First-principles data

We ran PET-OMat-S (machine-learned potential) on cubic Os$_2$FeSn [Fm$\bar{3}$m] and found that its ΔE$_f$ is 0.39 eV/atom.
We ran RPBE on HfTi3Si4 [Pmc21] (remark: doubtful: it includes the strain energy of another functional's geometry) and found that its ΔE$_f$ is -0.72 eV/atom.
We ran DFT (PBEsol) on tetragonal KLaHf$_2$O$_6$ [P4/mmm] and found that its ΔE$_f$ is -3.40 eV/atom.
We ran DFT (PBEsol) on trigonal SnZnO$_2$ [P3m1] and found that its ΔE$_f$ is -1.15 eV/atom.
When monoclinic MgCd$_2$ZnS$_4$ [Cm] is calculated with optB88-vdW (remark: doubtful: it includes the strain energy of another functional's geometry), the ΔE$_f$ is -1.01 eV/atom.
We ran DFT (PBE) on cubic Pt$_7$Cu [Fm$\bar{3}$m] and found that its ΔE$_f$ is -0.07 eV/atom.
When theta-Ni2Si [P63/mmc] is calculated with r2SCAN+rVV10 (remark: doubtful: it includes the strain energy of another functional's geometry), the ΔE$_f$ is -0.50 eV/atom. In experiments on Ni2Si (anti-PbCl2 type, low-temperature form, Pnma), the formation enthalpy is -132 kJ/mol (298 K).
When triclinic ordered Al$_{0.75}$Ga$_{1.25}$O$_3$ [P1] is calculated with MACE-MPA-0 (machine-learned potential), the ΔE$_f$ is -2.36 eV/atom.
When monoclinic LiCoMo$_2$O$_8$ [C2/c] is calculated with PBE+U, the ΔE$_f$ is -1.92 eV/atom.
We ran PET-OMat-S (machine-learned potential) on tetragonal KTlTeCl$_6$ [P4/nmm] and found that its ΔE$_f$ is -1.23 eV/atom.
When trigonal Al$_2$AsBi [P3m1] is calculated with DFT (PBE), the ΔE$_f$ is -0.14 eV/atom.
We ran optB88-vdW on monoclinic WMoSeTe$_3$ [Pm] and found that its ΔE$_f$ is -0.21 eV/atom.
We ran DFT (PBEsol) on rhombohedral BiAlO$_3$ [R$\bar{3}$c] and found that its ΔE$_f$ is -2.19 eV/atom.
We ran PBE+U on EuAl2GeSn [Pnma] and found that its ΔE$_f$ is -0.27 eV/atom.
We ran DFT (r2SCAN) on BaTeO3 [P21/m] (remark: doubtful: it includes the strain energy of another functional's geometry) and found that its ΔE$_f$ is -2.15 eV/atom.
We ran r2SCAN+rVV10 on Zr2CS2 [I4/mmm] and found that its ΔE$_f$ is -1.08 eV/atom.
When rhombohedral CaCNAs [R3m] is calculated with DFT (PBEsol), the ΔE$_f$ is -0.26 eV/atom.
When TiMoN2 [P-6] is calculated with DFT (r2SCAN) (remark: doubtful: it includes the strain energy of another functional's geometry), the ΔE$_f$ is -1.25 eV/atom.
We ran TPSS on tetragonal Zr$_3$GeO$_8$ [I$\bar{4}$2m] (remark: doubtful: it includes the strain energy of another functional's geometry) and found that its ΔE$_f$ is -3.08 eV/atom.
We ran optB88-vdW on hexagonal WSSe [P$\bar{6}$m2] (remark: doubtful: it includes the strain energy of another functional's geometry) and found that its ΔE$_f$ is -0.75 eV/atom.
We ran TPSS on trigonal Ga$_3$NPAs [P3m1] (remark: doubtful: it includes the strain energy of another functional's geometry) and found that its ΔE$_f$ is -0.17 eV/atom.
When orthorhombic BaAg$_2$ZrTe$_4$ [Cmm2] is calculated with AM05 (remark: doubtful: it includes the strain energy of another functional's geometry), the ΔE$_f$ is -0.68 eV/atom.
We ran PET-OMat-S (machine-learned potential) on HfZrGa6 [I4mm] and found that its ΔE$_f$ is -0.42 eV/atom.
When monoclinic HfSnSiGeO$_8$ [Cm] is calculated with DFT (PBE), the ΔE$_f$ is -2.22 eV/atom.